Computed values

Cu2FeGeS4 in I-42m / DFT-r2SCAN / ρ: 4.33 g/cm^3 / ΔE vs. competing phases: -7 meV per atom / cohesive energy: 3.99 eV/atom; vs observed: density = 4.25 g/cm³ (tetragonal, experimental density)